First-principles data

With DFT (r2SCAN), we obtain for Ga$_5$Rh$_6$Hf (Cmmm, #65) an elastic constant (C11) of 301 GPa, an elastic constant (C12) of 146 GPa, an elastic constant (C13) of 184 GPa, an elastic constant (C22) of 307 GPa, an elastic constant (C23) of 179 GPa and an elastic constant (C33) of 253 GPa.
Calculations on AgTlSeO$_4$ (I-4, #82) with DFT (r2SCAN) yield a volume of 18.7 Å³/atom.
With DFT (r2SCAN), we obtain for LaRh2PdGa4 (R-3m) a reflectance (450 nm) of 47 %, a reflectance (550 nm) of 49 %, a reflectance (633 nm) of 53 % and a reflectance (650 nm) of 52 %.
With DFT (r2SCAN), we obtain for RhSrKO$_3$ (C2/m, #12) a mean spins with what they induce (Rh) of 1.97 μB.
Calculations on Cr$_2$Ti$_3$Si$_3$ (P6$_3$/mcm, #193) with DFT (r2SCAN) yield a permittivity at 633 nm (ε1) of 4.1 and a permittivity at 633 nm (ε2) of 25.
With r2SCAN+U, we obtain for MnBO3 (P-1) a hole mass (at 3° from a) of 0.58 m_e, a hole mass (at 5° from b) of 1.4 m_e and a hole mass (at 3° from the normal to the ab plane) of 27 m_e.
With DFT (r2SCAN), we obtain for Zn$_2$Ag$_2$SrBa (P-3m1, #164) an energy of formation of -0.26 eV/atom.
With DFT (r2SCAN), we obtain for Sc3Mg8 (R-3m) an elastic constant (C11) of 103 GPa, an elastic constant (C12) of 22.9 GPa, an elastic constant (C13) of 12.5 GPa, an elastic constant (C33) of 111 GPa, an elastic constant (C44) of 26.9 GPa and an elastic constant (C14) of -18.2 GPa.
With DFT (r2SCAN), we obtain for PtAgO$_2$ (C2/m, #12) a calculated band gap of 0.28 eV.
With DFT (r2SCAN), we obtain for Sc3WB7 (Cmcm) a states at the Fermi level per eV per atom of its element (Sc 3d) of 0.19, a states at the Fermi level per eV per atom of its element (W 5d) of 0.26 and a states at the Fermi level per eV per atom of its element (B 2p) of 0.047.
Calculations on SrCuCmS$_3$ (Cmcm, #63) with DFT (r2SCAN) yield a calculated band gap with spin-orbit coupling of 1.59 eV.
With DFT (r2SCAN), we obtain for CaBi2O4 (R3m) an energy above hull of 148 meV/atom, a cohesive energy of 4.30 eV/atom, a density of 7.17 g/cm³ and a formation energy with spin-orbit coupling of -1.593 eV/atom.
With DFT (r2SCAN), we obtain for Sr4IrAu (P4/mmm) a mean Bader charge (Sr) of 1.18 e, a mean Bader charge (Ir) of -2.66 e and a mean Bader charge (Au) of -2.07 e.
Calculations on CsCl-type AgLi (Pm-3m, #221) with DFT (r2SCAN) yield a mean Bader charge (Li) of 0.85 e and a mean Bader charge (Ag) of -0.85 e.
Calculations on In$_5$Y$_4$ (P6$_3$/mcm, #193) with DFT (r2SCAN) yield a states at the Fermi level per eV per atom of its element (Y 4d) of 0.88, a states at the Fermi level per eV per atom of its element (In 5s) of 0.066 and a states at the Fermi level per eV per atom of its element (In 5p) of 0.37.
With DFT (r2SCAN), we obtain for Al2SiSe (I-42d) a nearest neighbours (Al–Si) of 2.41 Å and a nearest neighbours (Al–Se) of 2.55 Å.
Calculations on C$_{18}$H$_{30}$Br$_2$N$_6$O$_8$ (P-1, #2) with hybrid DFT (HSE06) yield a calculated least direct gap of 2.94 eV and a calculated band gap with spin-orbit coupling of 2.94 eV.
Calculations on Mn$_2$AgS$_4$ (P2/m, #10) with DFT (r2SCAN) yield a shear modulus of 18.5 GPa, a Young's modulus of 49.4 GPa, a Poisson ratio of 0.34, a density of 4.28 g/cm³, a hydrostatic bulk modulus of 45.0 GPa and a universal anisotropy index of 4.9.
With DFT (r2SCAN), we obtain for Al$_5$Ni$_4$Y$_2$ (Fmmm, #69) a calculated band gap of 0.00 eV.
Calculations on In$_7$CuSr$_2$ (P-4m2, #115) with DFT (r2SCAN) yield an absorption of a small sphere in water (400 to 700 nm) of 12 μm²/μm³ and an absorption of a small sphere in water (700 to 1350 nm) of 5.0 μm²/μm³.
Calculations on BaCdSb (C2/m) with r2SCAN+rVV10 shifted to the HSE06 gap yield a refractive index at 589 nm (at 16° from c) of 3.93, a refractive index at 589 nm (along b) of 5.07 and a refractive index at 589 nm (at 25° from a) of 5.17.
With DFT (r2SCAN), we obtain for LaAgZn11 (C2/m) an electrons per atom (filled shells, Zn 3d) of 10 and a band centre from the Fermi level (filled shells, Zn 3d) of -7.61 eV.
Calculations on Pt$_3$B (P6$_3$22, #182) with DFT (r2SCAN) yield a mean Bader basin volume (Pt) of 16.5 Å³ and a mean Bader basin volume (B) of 5.2 Å³.
Calculations on GdPt2 (Fd-3m) with DFT (r2SCAN) yield a unscreened plasma energy of free electrons of 3.66 eV, a lowest plasmon of 12.63 eV, a sunlight absorbed by an opaque piece of 40 %, a daylight through a 10 nm film of 16 % and a mean interband ε2 from 800 to 2500 nm of 39.
Calculations on PtAg4Zn5 (P4/mmm) with DFT (r2SCAN) yield a colour CIELAB (L*) of 85, a colour CIELAB (a*) of 3, a colour CIELAB (b*) of 7 and a colour CIELAB (C*) of 7.
Calculations on In$_4$Au$_3$K (P4/mmm, #123) with DFT (r2SCAN) yield a reflectance (450 nm) of 66 %, a reflectance (550 nm) of 76 %, a reflectance (633 nm) of 78 % and a reflectance (650 nm) of 78 %.
Calculations on LuKS$_2$ (R-3m, #166) with DFT (r2SCAN) yield a quadrupole coupling size (Lu) of 341 MHz, a highest NQR line (Lu) of 73.1 MHz, a field gradient Vzz (S) of -0.30 ×10²¹ V/m², a field gradient's asymmetry (S) of 0.00, a quadrupole coupling size (S) of 0.498 MHz and a highest NQR line (S) of 0.249 MHz.
With DFT (r2SCAN), we obtain for Mg2Zn2Sn (Cmmm) a states at Fermi level with spin-orbit coupling of 0.32 per eV per atom.
Calculations on FeBi$_3$Ba$_4$O$_{12}$ (Im-3m, #229) with r2SCAN+U yield a states at Fermi level with spin-orbit coupling of 0.06 per eV per atom.
Calculations on Mg$_2$CeP$_2$ (P-3m1, #164) with DFT (r2SCAN) yield a unscreened plasma energy of free electrons of 2.51 eV, a lowest plasmon of 14.86 eV, a sunlight absorbed by an opaque piece of 65 %, a daylight through a 10 nm film of 73 % and a mean interband ε2 from 800 to 2500 nm of 11.
With r2SCAN+rVV10, we obtain for Mn2PtSe6 (C2/m) a field gradient Vzz (Mn) of 0.52 ×10²¹ V/m², a field gradient's asymmetry (Mn) of 0.03, a quadrupole coupling size (Mn) of 4.15 MHz and a highest NQR line (Mn) of 1.24 MHz.
Calculations on CuK$_4$P$_2$S$_8$ (P-1, #2) with r2SCAN+rVV10 shifted to the HSE06 gap yield a refractive index at 589 nm (at 12° from a) of 1.83, a refractive index at 589 nm (at 33° from b) of 2.02 and a refractive index at 589 nm (at 38° from c) of 2.23.